DFT results

formula  symmetry  case  functional  lowest optical phonon at the zone centre (negative if imaginary) [cm⁻¹]  mean electronic relative permittivity  long-wavelength refractive index (mean over directions)
I4 K1 Rb3  Cmmm, #65  -3% biaxial strain in the (001) plane, other dimensions held  r²SCAN  20.88  2.753  1.659